Computed values

Compound	Symmetry	Method	Result
F6 In1 V1 Zn1	C2	r²SCAN+U	average Zn vibrational frequency ωav 179 cm⁻¹; average In vibrational frequency ωav 49 cm⁻¹; average V vibrational frequency ωav 310 cm⁻¹; average F vibrational frequency ωav 267 cm⁻¹
H2 Mg1 O8 Se2	P21/c	r2SCAN meta-GGA	average Mg vibrational frequency ωav 304 cm⁻¹; average H vibrational frequency ωav 1607 cm⁻¹; average Se vibrational frequency ωav 335 cm⁻¹; average O vibrational frequency ωav 456 cm⁻¹
cavoite (CaV3O7)	-	r²SCAN+U	average Ca vibrational frequency ωav 212 cm⁻¹; average V vibrational frequency ωav 364 cm⁻¹; average O vibrational frequency ωav 445 cm⁻¹
Sc9Ni5Ge8	Immm	r2SCAN meta-GGA	average Sc vibrational frequency ωav 196 cm⁻¹; average Ni vibrational frequency ωav 170 cm⁻¹; average Ge vibrational frequency ωav 178 cm⁻¹
MnSiO3	P21/c	r²SCAN+U	average Mn vibrational frequency ωav 188 cm⁻¹; average Si vibrational frequency ωav 583 cm⁻¹; average O vibrational frequency ωav 496 cm⁻¹
Bi5 Cl12 Ga3	R-3c	r²SCAN+rVV10	average Bi vibrational frequency ωav 71 cm⁻¹; average Ga vibrational frequency ωav 193 cm⁻¹; average Cl vibrational frequency ωav 161 cm⁻¹
Cr1 K1 P2 S7	C2	r2SCAN meta-GGA	average K vibrational frequency ωav 68 cm⁻¹; average Cr vibrational frequency ωav 227 cm⁻¹; average P vibrational frequency ωav 404 cm⁻¹; average S vibrational frequency ωav 246 cm⁻¹
As1 Cu1 O4 Pb1	P-1	r2SCAN meta-GGA	average Pb vibrational frequency ωav 77 cm⁻¹; average Cu vibrational frequency ωav 162 cm⁻¹; average As vibrational frequency ωav 318 cm⁻¹; average O vibrational frequency ωav 447 cm⁻¹
Cu1 Hf1 Mn1 S4	Imma	r2SCAN meta-GGA	phonon band centre 200 cm⁻¹; equivalent Debye temperature for the first phonon frequency moment 384 K; max. phononic bandgap width 0 cm⁻¹; zero-point energy 37.3 meV/atom; isochoric specific heat capacity (298 K) 0.375 J/(g K)
V3Sn	Pm-3n	r2SCAN meta-GGA	average V vibrational frequency ωav 210 cm⁻¹; average Sn vibrational frequency ωav 157 cm⁻¹
Mg3 N1 Sb1	Pm-3m	r2SCAN meta-GGA	average Mg vibrational frequency ωav 245 cm⁻¹; average Sb vibrational frequency ωav 118 cm⁻¹; average N vibrational frequency ωav 430 cm⁻¹
cobalt orthovanadate (Co3V2O8)	Cmc21	r²SCAN+U	average Co vibrational frequency ωav 202 cm⁻¹; average V vibrational frequency ωav 408 cm⁻¹; average O vibrational frequency ωav 438 cm⁻¹
RbAsO2	Pbcm	r2SCAN meta-GGA	average Rb vibrational frequency ωav 87 cm⁻¹; average As vibrational frequency ωav 221 cm⁻¹; average O vibrational frequency ωav 395 cm⁻¹
Al1 P1 S1 Zn1	R3m	r2SCAN meta-GGA	average Zn vibrational frequency ωav 144 cm⁻¹; average Al vibrational frequency ωav 321 cm⁻¹; average P vibrational frequency ωav 313 cm⁻¹; average S vibrational frequency ωav 268 cm⁻¹
Cr1 F4 Sn1	C2/c	r²SCAN+U	average Cr vibrational frequency ωav 234 cm⁻¹; average Sn vibrational frequency ωav 117 cm⁻¹; average F vibrational frequency ωav 263 cm⁻¹
Cd1 Ga1 S1 Sb1	R3m	r²SCAN+rVV10	average Cd vibrational frequency ωav 94 cm⁻¹; average Ga vibrational frequency ωav 175 cm⁻¹; average Sb vibrational frequency ωav 132 cm⁻¹; average S vibrational frequency ωav 240 cm⁻¹
tungsten diselenide (WSe2)	P-6m2	r²SCAN+rVV10	average W vibrational frequency ωav 166 cm⁻¹; average Se vibrational frequency ωav 201 cm⁻¹
Ba2CaF8	Cm	r2SCAN meta-GGA	average Ba vibrational frequency ωav 102 cm⁻¹; average Ca vibrational frequency ωav 204 cm⁻¹; average F vibrational frequency ωav 217 cm⁻¹
Cr4 Cu1 Fe1 S4 Se4	F-43m	r2SCAN meta-GGA	average Cu vibrational frequency ωav 105 cm⁻¹; average Fe vibrational frequency ωav 212 cm⁻¹; average Cr vibrational frequency ωav 225 cm⁻¹; average Se vibrational frequency ωav 161 cm⁻¹; average S vibrational frequency ωav 266 cm⁻¹
Ti3Ta2C4	C2/m	r2SCAN meta-GGA	average Ti vibrational frequency ωav 300 cm⁻¹; average Ta vibrational frequency ωav 158 cm⁻¹; average C vibrational frequency ωav 611 cm⁻¹
Al5 C3 N1	P63mc	r2SCAN meta-GGA	average Al vibrational frequency ωav 377 cm⁻¹; average C vibrational frequency ωav 646 cm⁻¹; average N vibrational frequency ωav 535 cm⁻¹
Ge3 O9 Rb1 Ta1	P-6c2	r2SCAN meta-GGA	average Rb vibrational frequency ωav 68 cm⁻¹; average Ge vibrational frequency ωav 304 cm⁻¹; average Ta vibrational frequency ωav 179 cm⁻¹; average O vibrational frequency ωav 470 cm⁻¹
cesium 5-azidotetrazolate (CsCN7)	P212121	r2SCAN meta-GGA	average Cs vibrational frequency ωav 53 cm⁻¹; average C vibrational frequency ωav 934 cm⁻¹; average N vibrational frequency ωav 675 cm⁻¹
Cs2Pd3Se4	Fmmm	r²SCAN+rVV10	average Cs vibrational frequency ωav 57 cm⁻¹; average Pd vibrational frequency ωav 145 cm⁻¹; average Se vibrational frequency ωav 151 cm⁻¹
Mg2 N4 W1 Zn1	I-42m	r2SCAN meta-GGA	average Mg vibrational frequency ωav 330 cm⁻¹; average Zn vibrational frequency ωav 164 cm⁻¹; average W vibrational frequency ωav 200 cm⁻¹; average N vibrational frequency ωav 556 cm⁻¹
Co3 O8 Te1	P63mc	r²SCAN+U	average Co vibrational frequency ωav 345 cm⁻¹; average Te vibrational frequency ωav 246 cm⁻¹; average O vibrational frequency ωav 512 cm⁻¹
GaCrTeO6	P42nm	r²SCAN+U	average Ga vibrational frequency ωav 233 cm⁻¹; average Cr vibrational frequency ωav 328 cm⁻¹; average Te vibrational frequency ωav 263 cm⁻¹; average O vibrational frequency ωav 497 cm⁻¹
L21 Ru2MnSi	-	r2SCAN meta-GGA	average Ru vibrational frequency ωav 185 cm⁻¹; average Mn vibrational frequency ωav 258 cm⁻¹; average Si vibrational frequency ωav 295 cm⁻¹
Co1 In1 O6 Te1	P312	r²SCAN+U	average Co vibrational frequency ωav 357 cm⁻¹; average In vibrational frequency ωav 162 cm⁻¹; average Te vibrational frequency ωav 263 cm⁻¹; average O vibrational frequency ωav 501 cm⁻¹
K1 N7 P4	Pnma	r2SCAN meta-GGA	average K vibrational frequency ωav 116 cm⁻¹; average P vibrational frequency ωav 584 cm⁻¹; average N vibrational frequency ωav 663 cm⁻¹
beta-yttrium trialuminide	R-3m	r2SCAN meta-GGA	average Y vibrational frequency ωav 161 cm⁻¹; average Al vibrational frequency ωav 238 cm⁻¹
stannite-type CZTSe	-	r2SCAN meta-GGA	average Cu vibrational frequency ωav 118 cm⁻¹; average Zn vibrational frequency ωav 138 cm⁻¹; average Sn vibrational frequency ωav 137 cm⁻¹; average Se vibrational frequency ωav 155 cm⁻¹